First-principles data

We ran PBE+U on manganous oxide [I-4m2] and found that its formation energy per atom is -2.0 eV atom⁻¹. Measurements on MnO (cubic, Fm-3m) find a formation enthalpy of -385.1 kJ/mol (298 K).